HfZrSe<sub>2</sub>Te<sub>2</sub> in #6 was studied in optB88-vdW, where its E<sub>f</sub> equals -1.16 eV per atom. Within DFT (LDA), ZnIn<sub>2</sub>SiO<sub>6</sub> in #187 (remark: doubtful: it includes the strain energy of another functional's geometry) is found to have an E<sub>f</sub> of -2.02 eV per atom. Within DFT-PBE, Zr3Si3N8 in R3 is found to have an E<sub>f</sub> of -1.09 eV per atom. A two-dimensional (2D) nanosheet of MnTiO<sub>2</sub>Br<sub>2</sub> was studied in DFT-PBE, where its E<sub>f</sub> equals -1.90 eV per atom.